Computed values

DFT (PBE) gives Ta2Nb2C2TeS (space group Pmm2) (3 + 3 superlattice) a S–neighbour distance averaged over the 6 closest atoms of 2.547 Å. DFT (PBE) gives Pb2Sn2SeSTe2 (space group Pm) (1 + 1 superlattice) a S–neighbour distance averaged over the 6 closest atoms of 3.032 Å and a Se–neighbour distance averaged over the 6 closest atoms of 3.075 Å. DFT (r2SCAN) predicts that SnPb5S6 (space group C2/m) has a S–neighbour distance averaged over the 6 closest atoms of 2.975 Å. DFT (PBE) gives SnGeS2 (space group Cm) a S–neighbour distance averaged over the 6 closest atoms of 2.864 Å.